- YAl3N4 (space group Cm), substitutional titanium impurity at the yttrium site, an ordered alloy: DD-RSH-CAM (remark: less sure for a partly filled d or f shell; this method missed its lab check) (0/+) level relative to the valence band maximum 3.63 eV, (0/+) level's depth below the conduction band minimum 0.64 eV